{"formula": "MgHf2Pt2", "sg": "P4/mbm", "case": "(110) surface, ending in 2 Mg over Hf", "xc": "r2SCAN meta-GGA", "vacuum work function [eV]": 3.92}
{"formula": "AlN", "case": "Cl migration by the interstitial mechanism, wurtzite, charge -1", "xc": "HSE06 hybrid DFT", "remark": "r2SCAN's barrier changed by +0.32 eV from the smaller supercell to the larger, so it may not be converged in the cell's size; r2SCAN's value in the smaller cell, where this and the later corrections are taken, differs from the larger cell's by 0.33 eV; this method missed its lab check", "E_mig (within the (0 0 1) plane) [eV]": 1.12}